First-principles data

Q: What does transition-state theory on r2SCAN+rVV10 give for the etch step (*O)3Si(OH) + H2O(g) + H2O(g) → (*O)2Si(OH)2 + *OH + H2O(g) (H2O breaking the Si-O back bond, with a second H2O as the proton's relay) on a-SiO2 (1.4 free OH nm⁻²) (at the Si that starts bonded to O at 1.62, O at 1.64, O at 1.64 and O at 1.66 Å, whose 1.66 Å bond breaks, 1.45 nm² cell) (remark: this method missed its lab check on barriers; a higher saddle may lie on the way; one patch of a glass that a learned potential made; one site of one small amorphous model; the barrier may be largely the molecule's release from another site; the surface is metastable, as it has a lower form)?
A: The log10 k (k in s⁻¹, reaction from the adsorbed state, 25 °C) is -12.3, the log10 k (k in s⁻¹, reaction from the adsorbed state, 250 °C) is -1.3 and the log10 k (k in s⁻¹, reaction from the adsorbed state, 600 °C) is 4.5.

Q: What does transition-state theory on rev-vdW-DF2//r2SCAN+rVV10 give for the reaction Al-N-H* + AlCl3 → Al-N-AlCl2* + HCl (next cycle's ligand exchange; following N-H* + AlMe3 → N-AlMe2* + CH4 and then N-AlMe2* + NH3 → N-AlMe(NH2)* + CH4 and then N-AlMe(NH2)* + NH3 → N-Al(NH2)2* + CH4; the grafted Al is bonded to one N and two NH2 of the surface) on β-Si3N4(0001) with NH2 at 6.0 × 10¹⁴ cm⁻² and NH at 6.0 × 10¹⁴ cm⁻² (1.50 nm² cell) (remark: r2SCAN+rVV10 missed its lab check on barriers; the products lie above the transition state)?
A: The base-10 logarithm of the forward reaction rate constant (s⁻¹) from the adsorbed complex at 100 °C is 2.6, the base-10 logarithm of the forward reaction rate constant (s⁻¹) from the adsorbed complex at 200 °C is 4.6, the base-10 logarithm of the forward reaction rate constant (s⁻¹) from the adsorbed complex at 300 °C is 6.0 and the base-10 logarithm of the forward reaction rate constant (s⁻¹) from the adsorbed complex at 400 °C is 6.9.

Task: estimate the transition-state theory on ωB97M-V//r2SCAN+rVV10 result for the reaction O-H* + Fe(iPr-amd)2 → O-Fe(iPr-amd)* + HiPr-amd (first ligand exchange; iPr-amd = N,N'-diisopropylacetamidinato) on hydroxylated α-Al2O3(0001), with 15.3 bridging OH per nm² (1.37 nm² cell) (remark: r2SCAN+rVV10 missed its lab check on barriers; crowded by its periodic images; the products lie above the transition state).
Answer: log10 of the surface reaction rate constant in s⁻¹, starting from the adsorbed state, at 100 °C 8.3, log10 of the surface reaction rate constant in s⁻¹, starting from the adsorbed state, at 200 °C 9.3, log10 of the surface reaction rate constant in s⁻¹, starting from the adsorbed state, at 300 °C 9.9 and log10 of the surface reaction rate constant in s⁻¹, starting from the adsorbed state, at 400 °C 10.3

Q: What does transition-state theory on rev-vdW-DF2//r2SCAN+rVV10 give for the etch step (*Si)SiF3 + Br(g) → *Si• + SiBrF3(g) (Br• breaking the last Si-Si back bond; once the site has reacted with 2 F2) on Si(111):F with one F per top Si (1.15 nm² cell) (remark: r2SCAN+rVV10 missed its lab check on barriers; an adsorbed atom starts beneath the surface; semilocal DFT tends to lower or remove radicals' barriers)?
A: The log10 of the surface reaction rate constant in s⁻¹ at 25 °C, from the adsorbed state is 9.2.

Q: What does transition-state theory on HSE06-D3(BJ)//r2SCAN+rVV10 with a ωB97M-V cluster correction give for the etch step (*Ge)(*GeH)GeF2 + HF(g) + HF(g) → (*GeH)GeF3 + *GeH + HF(g) (HF breaking the Ge-Ge back bond, with a second HF as the proton's relay; once the site has reacted with 1 HF) on H/Ge(110) at a coverage of one H on every top-layer Ge atom (1.36 nm² cell) (remark: r2SCAN+rVV10 missed its lab check on barriers; a higher saddle may lie on the way; the relay never takes the proton)?
A: The log10 k (k in s⁻¹, reaction from the adsorbed state, 25 °C) is -18.3, the log10 k (k in s⁻¹, reaction from the adsorbed state, 250 °C) is -5.0 and the log10 k (k in s⁻¹, reaction from the adsorbed state, 600 °C) is 2.0.